DFT results

| Crystal | Symmetry | Method | Energy separation between the two highest valence bands [eV] |
|---|---|---|---|
| C$_{7}$H$_{8}$N$_{6}$O$_{2}$S | P$\bar{1}$ | r²SCAN+rVV10 | 0.09 |
| CuScSe$_{2}$ | C2/m | r²SCAN | 0.00 |
| Rb$_{2}$NaTlBr$_{4}$ | P2/m | r²SCAN+rVV10 | 0.91 |
| InGaS3 | P61 | r²SCAN | 0.00 |